Computed values

* C1 Si5 (space group Imm2, #44): GGA-PBEsol a-axis lattice constant 3.537 angstrom, b 10.81 angstrom, c-axis lattice parameter 5.088 angstrom